Calculated properties

When Cu3AgGe2S4Te2 [P1, No. 1] is calculated with PBEsol, the Hill shear modulus is 26.59 GPa, the Young's modulus (Voigt–Reuss–Hill average) is 70.85 GPa, the highest Γ-point phonon frequency of the simulation cell is 378.6 cm^-1, the E_mix (ref. Ag2GeS2Te and Cu2GeS2Te, both Imm2) is 3.063 meV atom⁻¹, the Hill-averaged Poisson ratio is 0.332 and the polycrystalline longitudinal sound velocity is 4.435 km/s.
When CsLuInF7 [Amm2, No. 38] is calculated with SevenNet-0 (machine-learned potential), the Hill shear modulus is 32.98 GPa, the Young's modulus (Voigt–Reuss–Hill average) is 85.86 GPa, the Hill-averaged Poisson ratio is 0.302, the polycrystalline longitudinal sound velocity is 4.601 km/s, the transverse sound velocity v_t of the polycrystalline aggregate is 2.451 km/s and the θ_D from elastic constants is 318.3 K.